DFT results

Compound; Functional; Remark; Result
Co-B-Cr metallic glass (22 at.% B and 6 at.% Cr, balance Co); r²SCAN; a learned potential made the glass; "mass density ρ_m 8.148 g/cm3; mean number of nearest neighbours 12.2; mean bond distance 2.402 Å; E_form 0.0509 eV/atom"
amorphous gallium germanium silicon oxide (Ge/(Ga+Ge+Si) = 0.28, Si/(Ga+Ge+Si) = 0.2); r2SCAN+rVV10; a learned potential made the glass; "mass density ρ_m 4.085 g/cm3; modulus of elasticity in tension 70.2 GPa; average number of nearest neighbors per cation 4.34; mean bond distance 1.810 Å; E_form -2.08 eV/atom"
Fe-B-Ta metallic glass (26 at.% B and 10 at.% Ta, balance Fe); r²SCAN; a learned potential made the glass; "mass density ρ_m 8.790 g/cm3; mean number of nearest neighbours 11.9; mean bond distance 2.479 Å; E_form -0.0111 eV/atom"
a-Ge-Te-Sb-As (30 at.% Te, 20 at.% Sb and 6 at.% As, balance Ge); r2SCAN+rVV10; a learned potential made the glass; "mass density ρ_m 5.620 g/cm3; modulus of elasticity in tension 37.4 GPa; mean number of nearest neighbours 3.22; mean bond distance 2.664 Å; E_form 0.0939 eV/atom"
a-In₂Ge₂Sb₃Se₃; r2SCAN+rVV10; a learned potential made the glass; "mass density ρ_m 5.674 g/cm3; modulus of elasticity in tension 35.9 GPa; mean number of nearest neighbours 3.41; mean bond distance 2.724 Å; E_form -0.151 eV/atom"
a-SiMgON (25.7 at.% Si, 14.5 at.% Mg, 47.9 at.% O and 12 at.% N); r2SCAN+rVV10; a learned potential made the glass; "mass density ρ_m 2.791 g/cm3; modulus of elasticity in tension 121 GPa; average number of nearest neighbors per cation 4.32; mean bond distance 1.817 Å; E_form -2.57 eV/atom"
amorphous Ga79In11W10 oxide; r2SCAN+rVV10; a learned potential made the glass; "mass density ρ_m 5.710 g/cm3; modulus of elasticity in tension 104 GPa; average number of nearest neighbors per cation 4.73; mean bond distance 1.919 Å; E_form -2.01 eV/atom"
a-SiBMgON (29 at.% Si, 9.4 at.% B, 4.3 at.% Mg, 18.9 at.% O and 38.4 at.% N); r2SCAN+rVV10; a learned potential made the glass; "mass density ρ_m 2.731 g/cm3; modulus of elasticity in tension 172 GPa; average number of nearest neighbors per cation 3.84; mean bond distance 1.717 Å; E_form -1.57 eV/atom"
amorphous As25Ge15S60; a learned potential; -; "ρ_mass 2.822 g/cm3; atomic density (N) 34.79 atoms/nm³; mean number of nearest neighbours per atom 2.551"
a-Ti-Te-O (cation ratio Ti:Te = 73:27); r2SCAN+rVV10; a learned potential made the glass; "mass density ρ_m 4.377 g/cm3; modulus of elasticity in tension 84.5 GPa; average number of nearest neighbors per cation 5.11; mean bond distance 1.934 Å; E_form -2.69 eV/atom"
Ti-B-Cu-Mg metallic glass (26 at.% B, 12 at.% Cu and 7 at.% Mg, balance Ti); r²SCAN; a learned potential made the glass; "mass density ρ_m 4.669 g/cm3; mean number of nearest neighbours 11.7; mean bond distance 2.672 Å; E_form -0.191 eV/atom"
a-Ge-S-Sb-Sn (31 at.% S, 20 at.% Sb and 6 at.% Sn, balance Ge); r2SCAN+rVV10; a learned potential made the glass; "mass density ρ_m 4.716 g/cm3; modulus of elasticity in tension 41.8 GPa; mean number of nearest neighbours 3.22; mean bond distance 2.534 Å; E_form -0.0546 eV/atom"
amorphous Ge27S73; a learned potential; -; "ρ_mass 2.264 g/cm3; atomic density (N) 31.69 atoms/nm³; mean number of nearest neighbours per atom 2.547"
a-Hf-Zr-Si-O (cation ratio Hf:Zr:Si = 58:36:6); r2SCAN+rVV10; a learned potential made the glass; "mass density ρ_m 7.620 g/cm3; modulus of elasticity in tension 143 GPa; average number of nearest neighbors per cation 6.30; mean bond distance 2.098 Å; E_form -3.65 eV/atom"
a-S-Te-Ge-As (28 at.% Te, 27 at.% Ge and 15 at.% As, balance S); r2SCAN+rVV10; a learned potential made the glass; "mass density ρ_m 4.292 g/cm3; modulus of elasticity in tension 21.3 GPa; mean number of nearest neighbours 2.69; mean bond distance 2.451 Å; E_form -0.0691 eV/atom"
amorphous zinc germanium tungsten oxide (Ge/(Zn+Ge+W) = 0.28, W/(Zn+Ge+W) = 0.17); r2SCAN+rVV10; a learned potential made the glass; "mass density ρ_m 5.534 g/cm3; modulus of elasticity in tension 71.7 GPa; average number of nearest neighbors per cation 4.46; mean bond distance 1.901 Å; E_form -1.82 eV/atom"
a-S-Ge-Sb (40 at.% Ge and 15 at.% Sb, balance S); a learned potential; -; "ρ_mass 3.954 g/cm3; atomic density (N) 38.56 atoms/nm³; mean number of nearest neighbours per atom 2.962"
amorphous Si94Al6 oxide; r2SCAN+rVV10; a learned potential made the glass; "mass density ρ_m 2.229 g/cm3; modulus of elasticity in tension 72.4 GPa; average number of nearest neighbors per cation 4.00; mean bond distance 1.627 Å; E_form -2.96 eV/atom"
amorphous silicon boron aluminum zirconium oxide (B/(Si+B+Al+Zr) = 0.26, Al/(Si+B+Al+Zr) = 0.08, Zr/(Si+B+Al+Zr) = 0.08); r2SCAN+rVV10; a learned potential made the glass; "mass density ρ_m 2.466 g/cm3; modulus of elasticity in tension 57.6 GPa; average number of nearest neighbors per cation 3.90; mean bond distance 1.637 Å; E_form -2.91 eV/atom"
amorphous zirconium titanium niobium oxide (Ti/(Zr+Ti+Nb) = 0.3, Nb/(Zr+Ti+Nb) = 0.2); r2SCAN+rVV10; a learned potential made the glass; "mass density ρ_m 5.009 g/cm3; modulus of elasticity in tension 125 GPa; average number of nearest neighbors per cation 6.28; mean bond distance 2.057 Å; E_form -3.38 eV/atom"
amorphous Si oxynitride with 81% N; r2SCAN+rVV10; a learned potential made the glass; "mass density ρ_m 2.997 g/cm3; modulus of elasticity in tension 238 GPa; average number of nearest neighbors per cation 4.02; mean bond distance 1.725 Å; E_form -1.38 eV/atom"
Co-Fe-B-Ta metallic glass (36 at.% Fe, 20 at.% B and 8 at.% Ta, balance Co); r²SCAN; a learned potential made the glass; "mass density ρ_m 8.998 g/cm3; mean number of nearest neighbours 12.1; mean bond distance 2.475 Å; E_form -0.00605 eV/atom"
amorphous Si80La20 oxynitride with 20% N; r2SCAN+rVV10; a learned potential made the glass; "mass density ρ_m 3.435 g/cm3; modulus of elasticity in tension 87.9 GPa; average number of nearest neighbors per cation 4.57; mean bond distance 1.921 Å; E_form -2.70 eV/atom"
Fe-B metallic glass (27 at.% B, balance Fe); r²SCAN; a learned potential made the glass; "mass density ρ_m 7.219 g/cm3; mean number of nearest neighbours 12.0; mean bond distance 2.426 Å; E_form -0.0131 eV/atom"
a-SiCaAlON (21.9 at.% Si, 18.4 at.% Ca, 3.5 at.% Al, 33.7 at.% O and 22.5 at.% N); r2SCAN+rVV10; a learned potential made the glass; "mass density ρ_m 2.920 g/cm3; modulus of elasticity in tension 105 GPa; average number of nearest neighbors per cation 4.86; mean bond distance 2.081 Å; E_form -2.41 eV/atom"
amorphous tantalum bismuth titanium oxide (Bi/(Ta+Bi+Ti) = 0.39, Ti/(Ta+Bi+Ti) = 0.11); r2SCAN+rVV10; a learned potential made the glass; "mass density ρ_m 8.018 g/cm3; modulus of elasticity in tension 75.8 GPa; average number of nearest neighbors per cation 5.78; mean bond distance 2.123 Å; E_form -2.54 eV/atom"
amorphous Ti75Pb15Bi10 oxide; r2SCAN+rVV10; a learned potential made the glass; "mass density ρ_m 5.381 g/cm3; modulus of elasticity in tension 87.8 GPa; average number of nearest neighbors per cation 5.77; mean bond distance 2.094 Å; E_form -2.92 eV/atom"
amorphous Si50B36Al7P7 oxide; r2SCAN+rVV10; a learned potential made the glass; "mass density ρ_m 2.132 g/cm3; modulus of elasticity in tension 50.5 GPa; average number of nearest neighbors per cation 3.66; mean bond distance 1.548 Å; E_form -2.76 eV/atom"
a-SiON (38.8 at.% Si, 28.1 at.% O and 33 at.% N); r2SCAN+rVV10; a learned potential made the glass; "mass density ρ_m 2.890 g/cm3; modulus of elasticity in tension 190 GPa; average number of nearest neighbors per cation 4.01; mean bond distance 1.700 Å; E_form -1.84 eV/atom"
a-Te-Ge-Si-Ga (31 at.% Ge, 19 at.% Si and 14 at.% Ga, balance Te); r2SCAN+rVV10; a learned potential made the glass; "mass density ρ_m 4.976 g/cm3; modulus of elasticity in tension 47.3 GPa; mean number of nearest neighbours 3.42; mean bond distance 2.558 Å; E_form 0.0228 eV/atom"
a-SiMgON (34 at.% Si, 1.8 at.% Mg, 53.3 at.% O and 10.9 at.% N); r2SCAN+rVV10; a learned potential made the glass; "mass density ρ_m 2.507 g/cm3; modulus of elasticity in tension 104 GPa; average number of nearest neighbors per cation 4.02; mean bond distance 1.672 Å; E_form -2.57 eV/atom"
amorphous bismuth lanthanum tellurium oxide (Te/(Bi+La+Te) = 0.2, La/(Bi+La+Te) = 0.17); r2SCAN+rVV10; a learned potential made the glass; "mass density ρ_m 7.470 g/cm3; modulus of elasticity in tension 46.4 GPa; average number of nearest neighbors per cation 5.15; mean bond distance 2.280 Å; E_form -1.68 eV/atom"